Simulation summary

Compound & Symmetry & System & Functional & Remark & Result \\
\hline
MnAuCuAl & F-43m, no. 216 & (110) surface, 6.5 Å film & DFT (PBEsol) & doubtful & spin polarisation of the electronic states near the Fermi level -26.18 % \\
TbScGe & - & film, in (001) orientation,, about 8 Å thick, with Er for the outermost Tb & DFT (PBEsol) & - & spin polarisation of the electronic states near the Fermi level -90.05 %; largest atomic spin magnetic moment 2.411 μB \\
NbRu$_{3}$ & - & film, in (0001) orientation,, about 9 Å thick, with Co for the outermost Ru & DFT (PBEsol) & - & spin polarisation of the electronic states near the Fermi level -16.39 %; largest atomic spin magnetic moment 1.217 μB \\
ScCoCuIn & F-43m, no. 216 & neutral Co-on-Sc antisite defect, 32-atom cell & DFT (PBEsol) & doubtful: the cells may be in different spin or electronic states, so their differences needn't come from the stated change & spin polarisation of the electronic states near the Fermi level -12.86 %; net spin magnetic moment per cell 2.917 μB; largest atomic spin magnetic moment 1.579 μB \\
TaSnPtS6 & P1 & V substituting for Ta, 1 in 4 & HSE06 hybrid DFT & - & spin polarisation of the electronic states near the Fermi level -33.13 %; net spin magnetic moment per cell 2 μB; largest atomic spin magnetic moment 2.247 μB \\
Cr2Se3 & P-31c & Zn substituting for Cr (site 2 of 3), 1 in 16 & DFT-LDA & doubtful: the average over energy may be far from the value at the Fermi level itself, and can even change the other way & spin polarisation of the electronic states near the Fermi level 84.78 % \\
beta-Ti$_{3}$Au & Pm-3n, no. 223 & substitutional Cr impurity at the Ti site, 1 in 24 & r2SCAN+rVV10 & - & spin polarisation of the electronic states near the Fermi level -1.03 %; largest atomic spin magnetic moment 2.930 μB \\
WOI$_{3}$ & P4$_{2}$/mnm, no. 136 & neutral Cu at an interstitial site, 40-atom cell & r2SCAN+rVV10 & doubtful: the run may have ended in a false, metastable or unconverged electronic or spin state & spin polarisation of the electronic states near the Fermi level 23.20 %; net spin magnetic moment per cell 4.949 μB \\
Ta$_{4}$Cr$_{3}$C$_{7}$ & R3, no. 146 & substitutional Ti impurity at the Ta site (site 1 of 2), 1 in 8 & r2SCAN meta-GGA & - & spin polarisation of the electronic states near the Fermi level 24.74 %; largest atomic spin magnetic moment 2.344 μB \\
Ti$_{3}$Co$_{2}$ & P4/mmm, no. 123 & substitutional Ir impurity at the Co site (13-fold site), 1 in 16 & DFT (PBEsol) & - & spin polarisation of the electronic states near the Fermi level 9.62 % \\
Mn$_{3}$Fe$_{6}$PdNi$_{2}$ & P4mm, no. 99 & substitutional Ge impurity at the Ni site (next to 8 Fe and 4 Mn), 1 in 8 & DFT (PBEsol) & doubtful: the cells may be in different spin or electronic states, so their differences needn't come from the stated change & spin polarisation of the electronic states near the Fermi level -0.30 %; net spin magnetic moment per cell 48.19 μB; largest atomic spin magnetic moment 2.372 μB \\
CaCuP2 & - & (100) film, about 10 Å thick (on the ordered crystal's own axes), with Y for the outermost Ca & DFT (PBEsol) & - & spin polarisation of the electronic states near the Fermi level 5.04 %; largest atomic spin magnetic moment 0.034 μB \\
Fe$_{5}$Co & P-3m1, no. 164 & substitutional Zn impurity at the Fe site (site 2 of 5), 10% Zn & r2SCAN meta-GGA & - & spin polarisation of the electronic states near the Fermi level -71.28 %; net spin magnetic moment per cell 28.07 μB; largest atomic spin magnetic moment 2.840 μB \\
Co$_{8}$Cu & I4/mmm, no. 139 & (001) surface, 5.2 Å film & DFT (PBEsol) & doubtful & spin polarisation of the electronic states near the Fermi level -77.72 % \\
Nb$_{3}$MnSe$_{6}$ & P6$_{3}$22, no. 182 & - & HSE06 hybrid DFT & doubtful: the average over energy may be far from the value at the Fermi level itself, and can even change the other way & spin polarisation of the electronic states near the Fermi level 46.47 % \\
cobalt distannide & I4/mcm, no. 140 & substitutional Cr impurity at the Co site, 1 in 8 & HSE06 hybrid DFT & - & spin polarisation of the electronic states near the Fermi level 14.84 %; net spin magnetic moment per cell 11.66 μB; largest atomic spin magnetic moment 3.866 μB \\
Ba$_{3}$Hf$_{2}$VO$_{9}$ & P-3m1, no. 164 & neutral Cu at an interstitial site, 30-atom cell & r2SCAN meta-GGA & - & spin polarisation of the electronic states near the Fermi level 89.55 %; net spin magnetic moment per cell 3 μB; largest atomic spin magnetic moment 1.514 μB \\
Ni3AuC & Pm-3m & neutral Ni-on-Au antisite, 35-atom cell & r2SCAN meta-GGA & - & spin polarisation of the electronic states near the Fermi level -19.53 %; largest atomic spin magnetic moment 1.188 μB \\
NiCu$_{5}$Al$_{4}$ & P3m1, no. 156 & substitutional Sn impurity at the Al site (site 1 of 4), 8.33% Sn & HSE06 hybrid DFT & - & spin polarisation of the electronic states near the Fermi level -5.48 %; largest atomic spin magnetic moment 1.195 μB \\
ScIrCoIn & F-43m, no. 216 & substitutional Hf impurity at the Sc site, 1 in 8 & r2SCAN meta-GGA & doubtful & spin polarisation of the electronic states near the Fermi level -8.28 %; net spin magnetic moment per cell 4.617 μB; largest atomic spin magnetic moment 1.184 μB \\
Ni$_{5}$Sn & R32, no. 155 & substitutional Zn impurity at the Ni site (next to 9 Ni and 3 Sn), 1 in 20 & TM & - & spin polarisation of the electronic states near the Fermi level -18.09 %; net spin magnetic moment per cell 2.838 μB; largest atomic spin magnetic moment 0.258 μB \\
NiCu & C2/m & (001) surface, 4.2 Å film & vdW-DF-cx & doubtful & spin polarisation of the electronic states near the Fermi level -61.07 % \\
Co$_{3}$Ni$_{4}$Al$_{7}$ & P4mm, no. 99 & substitutional Fe impurity at the Al site (site 1 of 7), 7.14% Fe & r2SCAN meta-GGA & - & spin polarisation of the electronic states near the Fermi level -5.25 %; largest atomic spin magnetic moment 3.095 μB \\
Ni$_{2}$Cu & I4$_{1}$/amd, no. 141 & (001) surface, 10.5 Å film & r2SCAN+rVV10 & doubtful & spin polarisation of the electronic states near the Fermi level -74.28 % \\
Ni$_{3}$Cu$_{4}$ & I4/mmm, no. 139 & neutral Ni vacancy (next to 4 Cu and 8 Ni), 35-atom cell & BEEF-vdW & doubtful & spin polarisation of the electronic states near the Fermi level -24.57 %; net spin magnetic moment per cell 3.681 μB \\
inverse Heusler Fe$_{2}$CoAl & - & - & DFT (PBEsol) & doubtful: the average over energy may be far from the value at the Fermi level itself, and can even change the other way & spin polarisation of the electronic states near the Fermi level -8.43 % \\
IrRuCo$_{2}$Ni$_{4}$Al$_{8}$ & Fmm2, no. 42 & - & DFT (PBEsol) & - & spin polarisation of the electronic states near the Fermi level -0.19 %; formation energy referenced to the Pmm2 phases of RuCoNi$_{2}$Al$_{4}$ and IrCoNi$_{2}$Al$_{4}$ -2.830 meV per atom \\
MnFeSi$_{2}$ & P4/mmm, no. 123 & neutral Si vacancy, 32-atom cell & r2SCAN meta-GGA & - & spin polarisation of the electronic states near the Fermi level -30.75 %; largest atomic spin magnetic moment 2.218 μB \\
GdPt$_{2}$Ge$_{2}$ & P4/nmm, no. 129 & (100) surface, 4.3 Å film & DFT (PBEsol) & - & spin polarisation of the electronic states near the Fermi level -18.41 %; largest atomic spin magnetic moment 6.899 μB \\
MnNiS$_{4}$ & C2/m, no. 12 & atomically thin sheet, 1 layer & DFT-LDA & doubtful & spin polarisation of the electronic states near the Fermi level -24.19 % \\
Pd9NiIn2 & P4/mmm & Fe substituting for Pd (site 3 of 4), 1 in 18 & r2SCAN meta-GGA & doubtful & spin polarisation of the electronic states near the Fermi level -36.11 %; net spin magnetic moment per cell 7.508 μB \\
YFe$_{4}$Si$_{2}$ & P4$_{2}$/mnm, no. 136 & (100) surface, 3.5 Å film & r2SCAN meta-GGA & doubtful & spin polarisation of the electronic states near the Fermi level -35.05 % \\